Computed values

r2SCAN meta-GGA predicts that an O atom (bonded to 2 Ga and 1 Zn; 3.75 Å from the defect) at interstitial H (charge -1; as H on metal; nearest metals In at 1.7 Å, Ga at 3.1 Å, Ga at 3.5 Å, Zn at 3.7 Å and Ga at 3.7 Å) in amorphous InGaZnO4 of low density (5.24 g/cm³) (remark: such values missed their lab check; a learned potential made the glass; usually not the lowest form at this charge; the sign means little, as η is near 1) has an oxygen-17 quadrupolar coupling C_Q of 5.08 MHz and an electric-field-gradient (EFG) asymmetry η of 0.97.